When GaGe₃Ni₃ in R3̄ is calculated with r2SCAN, the Ni 3d orbital occupancy per atom is 8.9, the band center ε_3d − EF of occupied Ni states is -2.60 eV, the Ga 4s orbital occupancy per atom is 1.2, the band center ε_4s − EF of occupied Ga states is -7.52 eV, the Ga 4p orbital occupancy per atom is 2.2 and the band center ε_4p − EF of occupied Ga states is -4.97 eV.